With r2SCAN + spin-orbit coupling, we obtain for GaCr$_{3}$VTe$_{8}$ [R3m, no. 160] a μ$_{orb}$ of Cr (spins ∥ c) of 0.018 μ_B and a m$_{L}$(Cr) with spins along the a direction of 0.017 μ_B.
Calculations on FeIr5 [P4/mmm] with r2SCAN + spin-orbit coupling yield a Fe orbital magnetic moment (spin quantization axis along [110]) of 0.095 μ_B.
With r2SCAN+rVV10, we obtain for tellurium tetrafluoride [P2$_{1}$2$_{1}$2$_{1}$, no. 19] a vibrational free energy F$_{vib}$ at T = 298 K of 8 meV atom⁻¹.
Calculations on MgNb2Ir2 [P4/mbm] with DFT-r2SCAN yield a V$_{zz}$ at the Ir nucleus of -3.25 ×10²¹ V/m², a (V$_{xx}$ − V$_{yy}$)/V$_{zz}$ at the Ir site of 0.48, an Ir quadrupolar coupling constant C$_{Q}$ (absolute value) of 64.2 MHz and a highest zero-field quadrupole resonance frequency of the Ir nuclei of 33.3 MHz.